Q: What does rev-vdW-DF2 give for an adlayer of dmap on Al/Ni-terminated NiAl(110) (0.94 nm² cell, dmap: 1-dimethylamino-2-propoxide) (remark: not checked against measurements; the surface itself rearranges; a forced packing, past saturation)?
A: The mean formation energy per adsorbate (5.3 per nm², against CH4(g), H2O(g), NH3(g) and H2(g)) is 4.40 eV.

Task: estimate the r2SCAN+rVV10//rev-vdW-DF2 result for the reaction MoCpN(CO)2* → MoN(CO)2* + (Cp)* on Mo(110) (remark: this method puts whole depositions too far uphill).
Answer: reaction energy (each species adsorbed separately) 0.69 eV

Q: What does HSE06-D3//r2SCAN+rVV10 give for H₂O adsorbed on an α-cristobalite SiO₂(101) slab carrying 4.9 Si-CH₃ per nm² (0.61 intact molecules per nm²) (remark: not checked against measurements)?
A: The adsorption energy (negative if bound) is -0.33 eV.

Task: estimate the HSE06 on r2SCAN geometries result for an O atom (bonded to 2 In and 1 Zn; 3.00 Å from the defect) at interstitial H (charge +1; as a hydroxyl; nearest metals Zn at 2.6 Å, In at 2.7 Å, In at 2.7 Å, In at 2.9 Å and Zn at 2.9 Å) in amorphous indium gallium zinc oxide with an atomic ratio of In:Ga:Zn = 5:1:6 (remark: such values missed their lab check; a learned potential made the glass).
Answer: quadrupole coupling C_Q of ¹⁷O 4.30 MHz

Q: What does PBEsol on rescaled r2SCAN geometries give for a free-standing [111] NW (diameter 0.63 nm) of TiN (titanium(III) nitride) (space group #225) (24 atoms per unit cell, composition Ti₁₂N₁₂, T = 300 K, transport along the wire axis) (remark: not checked against measurements)?
A: The ballistic conductance is 2.64 G₀, the ballistic conductance per cross-sectional area is 0.667 ×10¹⁵ S/m², the ratio to the bulk's ballistic conductance per area is 0.501, the ratio to the bulk's conductivity (at the same constant relaxation time) is 0.193 and the share of the ballistic conductance in the majority spin channel is 62 %.

Q: What does optB88-vdW//rev-vdW-DF2 give for the reaction CH₂CHCH* + O* → CH₂CHC* + OH* on the Ru(0001) surface (remark: the same calculation in rev-vdW-DF2 missed its lab check)?
A: The activation barrier from the separately adsorbed reactants is 1.45 eV.

Task: estimate the rev-vdW-DF2 result for subsurface interstitial F under the W(110) surface (1.8 F atoms/nm², most stable site up to 2.15 Å deep).
Answer: vibrational frequency of F in the fixed host (lowest of three modes) 237 cm⁻¹, vibrational frequency of F in the fixed host (middle of three modes) 342 cm⁻¹ and vibrational frequency of F in the fixed host (highest of three modes) 457 cm⁻¹

Q: What does HSE06 on r2SCAN geometries give for a Ga atom (bonded to 4 O at 1.79 to 1.89 Å) in amorphous InGaZnO4 (cooled at 270 K/ps) (defect-free, quenched sample 7) (remark: such values missed their lab check; a learned potential made the glass)?
A: The quadrupole coupling C_Q of ⁷¹Ga is -21.4 MHz.

Task: estimate the DFT (PBEsol) result for the band of the Ge-Si stretch of SiH bonded to two Cl and Ge (one mode per cell) at the reacting site after the step SiH2Cl2(g) → SiHCl2* + H* (at two bonded surface atoms (bare Ge and bare Ge)) on otherwise hydrogen-covered germanium (110) face (cell area 1.4 nm²) (remark: not checked against measurements; the product may have lower forms).
Answer: infrared intensity (per cell, field normal to the surface) 0.3 km/mol

Q: What does DFT (r2SCAN) give for Ga,Sc-codoped polar orthorhombic (Pca2_1) Hf₀.₅Zr₀.₅O₂ with Ga on 3.12% and Sc on 3.12% of the cation sites and compensating vacancies on 1.56% of the O sites (unstressed, one Hf₁₅Zr₁₅GaScO₆₃ SQS, +P to −P along the lowest unconstrained path located, 32 f.u. switched) (remark: not checked against measurements)?
A: The switching barrier is 42.5 meV per formula unit.

Task: estimate the r2SCAN molecular dynamics result for the recoil ejection of GeH2 from the surface of (2×1)-reconstructed Si₀.₅Ge₀.₅(100) surface with one H bonded to each dimer atom and 3.3 HCl per nm² added afterward (5.147 eV of recoil energy imparted along the outward normal to the entire GeH₂ moiety, attached via 2 Ge–Ge bonds with its Ge lying 3.37 Å beneath the topmost atom, 1.22 nm² simulation cell, 0 K, single run).
Answer: force pulling the GeH2 back (at 249.87 fs) 0.04 eV/Å, force pulling the GeH2 back (at 304.87 fs) -0.05 eV/Å, force pulling the GeH2 back (at 355.47 fs) -0.03 eV/Å and force pulling the GeH2 back (at 406.07 fs) 0.00 eV/Å

Q: What does optB88-vdW//rev-vdW-DF2 give for the reaction Al(N(CH3)2)(Cp)* → Al(N(CH3)2)* + (Cp)* on Al-terminated γ-TiAl(110) (remark: the same calculation in rev-vdW-DF2 missed its lab check)?
A: The activation barrier from the adsorbed reactant is 0.82 eV.

Q: What does hybrid DFT (HSE06) give for inverse perovskite Sc₃InC (DFT-r2SCAN optimised crystal structure) (remark: its Fermi surface is small, so slight doping could change this greatly)?
A: The ballistic conductance per area (across the (001) plane) is 0.0361 ×10¹⁵ S/m², the ballistic conductance per area (across the (110) plane) is 0.0328 ×10¹⁵ S/m² and the ballistic conductance per area (across the (111) plane) is 0.0335 ×10¹⁵ S/m².

Q: What does PBEsol on rescaled r2SCAN geometries give for an extra H atom in amorphous Mo2C (in one cell, at the highest saddle of the easiest endless path, with nearby atoms Mo 1.78, Mo 1.87, Mo 1.89 Å away, without zero-point energy) (remark: not checked against measurements; for H in metallic glasses such barriers are mostly above the measured ones; a learned potential made the glass)?
A: The activation energy of permeation (per atom, from H2 gas) is 0.34 eV and the activation energy of diffusion is 0.56 eV.

Task: estimate the HSE06 ΔSCF on r2SCAN geometries result for the C–B complex (CN–BSi) in β-trisilicon tetranitride (space group #176) (charge 0, on the N site with 3 Si at 1.73 Å, atom: C with 1 B at 1.75 Å, 1 N at 1.87 Å and 2 Si at 1.89 Å, part of the defect) (remark: such values missed their lab check).
Answer: core-level C 1s binding-energy shift (relative to C on Si's site at charge 0) -5.10 eV

Task: estimate the PBE0-D3(BJ) on r2SCAN+rVV10 geometries result for the reaction Si-H + H2 → Si-H + H2 of one molecule with one Si-H bond in hydrogenated amorphous silicon carbide (SiC:H) with 42% H (modelled as Si40C44H60) (lowest found in a search over such bonds) (remark: barely checked against measurements; the glass is a bond-switching model; probably about 0.2 eV too low, to judge by coupled cluster on molecules).
Answer: transition-state energy (relative to the free gas and the empty glass) 2.28 eV

Task: estimate the r2SCAN+rVV10 with HSE06 band edges result for Na at an interstitial site (Naᵢ) in rhombohedral diantimony tritelluride (space group #166) (each chemical potential set to the energy per atom of the pure element) (remark: an unsure finite-size correction; a lower state may be missing; not checked against measurements).
Answer: formation energy with Fermi level in mid gap -0.90 eV and most stable charge with Fermi level in mid gap 1 e

Task: estimate the DFT (r2SCAN) result for (111) cleavage through a layer of substitutional Si on Rh sites in Rh (elemental rhodium) (space group #225) (Si coverage 4.0 atoms nm⁻² or 1 per 4 primitive 1×1 cells, no net cell charge, cleavage through a 2.19 Å interlayer gap).
Answer: traction (at a rigid opening of 0.25 Å) 28.5 GPa, traction (at a rigid opening of 0.45 Å) 33.2 GPa, traction (at a rigid opening of 0.65 Å) 31.0 GPa, traction (at a rigid opening of 0.9 Å) 25.2 GPa, traction (at a rigid opening of 1.4 Å) 14.0 GPa and traction (at a rigid opening of 2.2 Å) 4.54 GPa

Task: estimate the r2SCAN+rVV10 result for the reaction Al(CH3)3(g) → Al(CH3)2* + CH3* (dissociative adsorption; Al(CH3)2 goes to the Ga rest atom and CH3 to the Ga adatom) at an adatom and the nearest rest atom (bare Ga and bare Ga) on clean GaN(0001)-2×2 with Ga adatoms (1.05 nm² cell) (remark: the saddle covers only a later part of the step).
Answer: Al-Ga distance at the transition state (a bond that the reaction forms) 3.53 Å, C-Ga distance at the transition state (a bond that the reaction forms) 2.00 Å, Al-C distance at the transition state (a bond that the reaction breaks) 2.85 Å and lower bound on the transition state's imaginary frequency 74 cm-1

Q: What does B2GP-PLYP-D3(BJ)//ωB97X-D3(BJ) give for the gas-phase dissociation Ti(MeCp)Cl3 → TiCl3 + MeCp (remark: not checked against measurements)?
A: The bond dissociation energy at 0 K is 3.57 eV.

Task: estimate the DFT (r2SCAN) result for an O atom (neighbours Ga at 1.94 Å (which has 5 O), Zn at 2.05 Å (4 O), Zn at 2.15 Å (4 O), In at 2.34 Å (6 O); 2.47 Å from the defect) at interstitial H (charge 0; as H on metal; nearest metals Zn at 1.7 Å, Ga at 2.5 Å, Ga at 2.8 Å, Ga at 2.9 Å and In at 2.9 Å) in amorphous indium gallium zinc oxide with an atomic ratio of In:Ga:Zn = 1:2:1 (remark: a learned potential made the glass; this form is never the stable one in HSE06).
Answer: net s spin on the atom (in its PAW sphere) 0.004 electrons and net p spin on the atom (in its PAW sphere) 0.102 electrons

Q: What does PBEsol + non-self-consistent spin-orbit coupling on rescaled r2SCAN geometries give for a free-standing (111) nanofilm (thickness 1.81 nm) of RuAl (ruthenium monoaluminide) (space group #221) (21 atomic layers thick, Al-terminated top and bottom, current in the [10-1] direction at 300 K) (remark: not checked against measurements)?
A: The ballistic conductance per width (Fermi level shifted by -0.2 eV) is 19.9 G₀/nm, the ballistic conductance per width (Fermi level shifted by -0.1 eV) is 20.0 G₀/nm, the ballistic conductance per width (Fermi level shifted by +0.1 eV) is 17.3 G₀/nm and the ballistic conductance per width (Fermi level shifted by +0.2 eV) is 15.9 G₀/nm.

Q: What does hybrid DFT (HSE06) give for the H–vacancy complex (Hᵢ–V_N) in sinoite (disilicon dinitride oxide) (charge -1, spin 1/2, about C1 symmetry, nucleus: Si with 1 O at 1.68 Å, 2 N at 1.78 to 1.80 Å and 1 Si at 2.52 Å, 2.69 Å from the atom with the most spin) (remark: this charge is never the stable one; the isotropic part lacks core polarization)?
A: The isotropic ²⁹Si hyperfine coupling a is -73.4 MHz and the axial ²⁹Si hyperfine coupling b (A∥ = a + 2b) is -17.6 MHz.

Q: What does scalar-relativistic Hartree-Fock give for an isolated pair of neutral Ga and Rb atoms (lowest electronic state found, classical scattering by the repulsive part of the potential, by centre-of-mass energy) (remark: not checked against measurements)?
A: The momentum-transfer cross section (at 100 eV) is 4.34 Å², the momentum-transfer cross section (at 300 eV) is 2.56 Å², the momentum-transfer cross section (at 1000 eV) is 1.40 Å² and the momentum-transfer cross section (at 3000 eV) is 0.735 Å².